Simulation summary

Formula & System & Functional & Remark & pre-reaction adsorption energy, negative when bound [eV] & Reaction energy ΔE, separated reactants → separated products [eV] & Energy of reaction from isolated reactants to isolated products, at the best site identified [eV] & Reaction energy ΔE, separated reactants → adsorbed products (before desorption) [eV] & Energy of desorption of the gaseous product [eV] \\
\hline
hydroxylated α-cristobalite SiO2(101) with 4.9 single silanols per nm² & reaction O-MoCl4* + N2H4 → O-MoCl3(NHNH2)* + HCl (co-reactant's ligand exchange; following O-H* + MoCl5 → O-MoCl4* + HCl; the grafted Mo is bonded to one O of the surface), 1.63 nm² cell & rev-vdW-DF2//r2SCAN+rVV10 & not checked against measurements & -1.66 & -0.60 & -0.76 & -0.81 & 0.21 \\